DFT results

Compound, Symmetry, Case, Functional, Remark, Result
O vacancy decorated with H and F near the interface of amorphous HfO₂ on amorphous InGaZn₄O₇, -, 0.6 angstroms inside the InGaZn₄O₇ (amorphous) from interface 1, TASK, one site in one model; a metastable level in HSE06; the glass itself may hold the carrier; the same calculation in HSE06 missed its lab check, transition level above valence band of amorphous InGaZn4O7 (+1/0) 0.19 eV
gaseous SiCl3(NH3), -, name: amminetrichlorosilicon, ωB97M-V//ωB97X-D3(BJ), not checked against measurements, vertical ionization energy 7.78 eV; adiabatic ionization energy 5.23 eV; vertical electron affinity 1.29 eV; adiabatic electron affinity (the anion is in loosely held pieces) 2.95 eV; anion vertical detachment energy (the anion is in loosely held pieces) 4.07 eV
(111) superlattice composed of the perovskites SrTiO₃ and CaHfO₃, -, "2 and 2 cation planes in turn, stress-free, space group R3, pseudocubic axes a ≤ b ≤ c", r2SCAN+rVV10, "this method missed its lab check; the cell is polar, so this may be a frozen ferroelectric's response; omits the quantum motion that keeps real SrTiO3 non-polar", soft-mode frequency along a 201 cm-1; soft-mode frequency along b 187 cm-1; soft-mode frequency along c 201 cm-1; soft-mode share of the ionic permittivity along a 0.15; soft-mode share of the ionic permittivity along b 0.14; soft-mode share of the ionic permittivity along c 0.10
unimolecular gas-phase decomposition of Sn(SiH₃)₄ to Sn(SiH₃)₃ + SiH₃, -, -, ωB97M-V//ωB97X-D3(BJ), not checked against measurements, bond dissociation energy at 0 K 2.75 eV
ordinary Si–Si bond in the vicinity of the Si(001)/Si₄O₅N₂ interface, -, "0.1 Å into the amorphous Si4O5N2 from interface 2, total charge 0, reaction: among the atoms of Si-Si + H2O, a step that breaks Si-Si and O-H and forms Si-H, Si-O and Si-H", RPBE, one path at one site in one model; not checked against measurements, energy of the initial state relative to the neutral site alone and H2O in the gas 0.80 eV; energy of the final state relative to the neutral site alone and H2O in the gas 2.10 eV
formation of MoF* and NH₂* from Mo(NH₂)F* on the Mo/N-terminated (001) facet of β-phase Mo₂N, -, -, optB88-vdW//rev-vdW-DF2, this method puts whole depositions too far uphill, reaction energy (each species adsorbed separately) 0.57 eV
"(Gd, Ta)-codoped t-HfO₂ (P42/nmc) with dopants on 3.12% and 3.12% of cation sites, respectively", -, "stress-free, Hf₃₀GdTaO₆₄ SQS supercell, one configuration", DFT (r2SCAN), "the same calculation in r2SCAN+rVV10 missed its lab check; the tetragonal cell is distorted, and is tetragonal only on average; the cell is held, and may deform if free; linear only in small fields", mean static permittivity (at fixed strain) 57.7; lowest principal static permittivity (at fixed strain) 18.5; middle principal static permittivity (at fixed strain) 58.5; highest principal static permittivity (at fixed strain) 96.1
an isolated pair of neutral Ca and Lu atoms, -, "lowest electronic state found, the interaction energy over the bare nuclei's repulsion", scalar-relativistic r2SCAN, not checked against measurements, screening function (2.2 Å apart) 0.000158; screening function (2.4 Å apart) 5.78e-05; screening function (2.6 Å apart) -1.34e-05; screening function (2.8 Å apart) -5.88e-05
Heusler Pd₂ZrAl, Fm3̄m, relaxed using the r2SCAN functional, DFT (PBEsol), the lattice has imaginary phonons at 295 K in one or more functionals, ballistic conductance per area (across the (001) plane) 0.610 ×10¹⁵ S/m²; ballistic conductance per area (across the (110) plane) 0.676 ×10¹⁵ S/m²; ballistic conductance per area (across the (111) plane) 0.729 ×10¹⁵ S/m²
junction of (110)-oriented bcc tungsten with (0001)-oriented C40-phase TaSi₂, -, "stacking from bottom to top, 11:4 coincidence cell, strain ≤ 1.9%, close-packed rows rotated by 11° from one crystal to the next", RPBE, the same calculation in r2SCAN missed its lab check; an idealized interface, work of adhesion (between the lower W and the upper TaSi2) 4.04 J/m²
organosilicate glass (SiCOH) with 25% of its bridges as Si-CH₂-Si (Si₃₂C₁₆O₄₈H₃₂ model), -, "one CH4 molecule, in the transition state at the diffusion bottleneck of one model cell, within a ring of 8 silicon, 3 carbon and 5 oxygen atoms, centred 1.76 Å from the nearest atom of the undistorted glass, with a closest contact of 1.90 Å between H and H", r2SCAN+rVV10, the glass is a bond-switching model, harmonic wavenumber of the guest with the glass held still (7th highest mode) 1330 cm-1; harmonic wavenumber of the guest with the glass held still (8th highest mode) 1330 cm-1; harmonic wavenumber of the guest with the glass held still (9th highest mode) 1310 cm-1; harmonic wavenumber of the guest with the glass held still (10th highest mode) 410 cm-1; harmonic wavenumber of the guest with the glass held still (11th highest mode) 360 cm-1; harmonic wavenumber of the guest with the glass held still (12th highest mode) 290 cm-1
CuAl₂, I4/mcm, "diffusion of interstitial H, fastest diffusion direction [001], 1 bar H₂, dilute limit assumed, tunneling and compound formation neglected", r2SCAN + harmonic transition-state theory, "not checked against measurements; in at least one functional the barrier is too small to resolve; rough, as the barrier is comparable to kT", log10 of the permeability in atoms/(m s) (100 °C) 12.4; log10 of the permeability in atoms/(m s) (400 °C) 15.1; log10 of the permeability in atoms/(m s) (800 °C) 16.4
phosphorus-doped Si₃Ge (space group P-4m2) at a dopant concentration of 1.5×10²¹ cm⁻³ (12.5% of the germanium sites), -, "neutral dopants arranged periodically in an ordered alloy, fixed undoped r2SCAN cell, without spin-orbit interaction", HSE06 on r2SCAN geometries, not checked against measurements, Fermi level above the conduction band edge (undoped host with as many electrons in rigid bands) 0.540 eV; density of states at the Fermi level (undoped host with as many electrons in rigid bands) 6.8e+21 per eV per cm³
bare Cu(111), -, "reaction HfCp(NMe2)3 → C11H22HfN3* + H* (by C-H scission; HfCp(NMe2)3 = (cyclopentadienyl)tris(dimethylamido)hafnium) at a full inhibitor layer of pyrrole (bound by pyrrole → C4H4N* + ½ H2; 4.0 per nm²), 1.48 nm² cell", optB88-vdW//r2SCAN+rVV10, "not checked against measurements; an unconfirmed saddle; the inhibitors move aside, over an unknown barrier", "transition-state energy (relative to the separated reactants) -0.05 eV; activation barrier (from the adsorbed state) 1.08 eV; shift of the transition-state energy by the inhibitor (inhibited less uninhibited surface, each at its best site) 0.48 eV"
bixbyite In₂O₃, Ia3̄, "In vacancy, charge +2, spin 3/2, on the In site with 6 O at a mean 2.19 Å, about C2 symmetry, nucleus: In with 6 O at 2.13 to 2.20 Å, 2.17 Å from the atom with the most spin, mean of 2 alike", hybrid DFT (HSE06), "a lower, rearranged state exists; the state is in doubt; the ground state is unsure; the isotropic part lacks core polarization", principal ¹¹⁵In hyperfine value (smallest in size) -38.8 MHz; principal ¹¹⁵In hyperfine value (middle in size) -39.6 MHz; principal ¹¹⁵In hyperfine value (largest in size) -40.0 MHz
the reaction Ru(EtCp)(dmpd)* → Ru(dmpd)* + (EtCp)* on Ru(0001) precovered with 5.0 H per nm², -, "1.59 nm² cell, dmpd: 2,4-dimethylpentadienyl", harmonic transition-state theory on optB88-vdW//rev-vdW-DF2, "the same calculation in rev-vdW-DF2 missed its lab check on clean surfaces' barriers; the search may have missed a lower arrangement of the layer; DFT didn't follow the whole path; the saddle is mainly another motion than the bond's breaking; may be too fast, as any rise to the separated fragments isn't counted", log10 of the forward rate constant in s⁻¹ (200 °C) 2.2; log10 of the forward rate constant in s⁻¹ (300 °C) 4.1; log10 of the forward rate constant in s⁻¹ (400 °C) 5.5